{"formula": "LiIn₂NbO₆", "sg": "R3", "xc": "GGA-PBEsol", "computed E_g [eV]": 2.86}